Calculations on Zn2In2F7 in C2/m with r2SCAN yield a lightness in the CIE L*a*b* color space of 35, a CIELAB a* (+ red, − green) of 3, a b* (CIELAB color) of -11 and a CIE 1976 a,b chroma of 11.

Calculations on Cs2RbCoCl6 in Fm-3m with r2SCAN+U+rVV10 yield a Bader volume averaged over Cs sites of 39.2 Å3, a Bader volume averaged over Rb sites of 24.7 Å3, a Bader volume averaged over Co sites of 8.6 Å3 and a Bader volume averaged over Cl sites of 30.8 Å3.

Calculations on Rb8OBr3Cl3 in R-3m with HSE06 yield a computed VBM–CBM gap of 2.8 eV.

Calculations on CsNiFeF6 in Imma with r2SCAN+U shifted to the HSE06 gap yield a RI at 589 nm (along a) of 1.57, a refractive index n along [010] at λ = 589 nm of 1.54 and an index of refraction for c-polarized light (589 nm) of 1.57.